| Formula | Space group | Case | experimental value | Functional | Total magnetic moment per atom [μ_B/atom] |
|---|---|---|---|---|---|
| MnFeSe2 | P-3m1 | -2.4% uniaxial strain along [0001], other dimensions held | - | optB88-vdW | 1.23 |
| CoZnO2 | Cm | - | - | SCAN | 0.00 |
| Co₂NiPt₃ | C2/m, monoclinic | - | - | LDA | 0.85 |
| Ni₃Pt | Fm3̄m, cubic | - | Ni0.75Pt0.25 (alloy): saturation moment per atom = 0.44 μB | r²SCAN | 0.62 |